Calculated properties

r2SCAN predicts that the recoil ejection of SiBr from the surface of H/Si(100)-(2×1) (1 H per dimer atom, then H → Br at 6.8 nm⁻²) (SiBr recoiling as a unit along the outward normal, bound to the surface by 3 Si–Si bonds, its Si initially 2.10 Å below the uppermost atom, 1.18 nm² supercell at 0 K) (remark: Bader's method divides the host's own bonds unreliably) has a QTAIM charge of the kicked Si atom prior to the kick of 0.59 e and an average net atomic charge (Bader) per Si atom bonded to it before the recoil is applied of 0.21 e.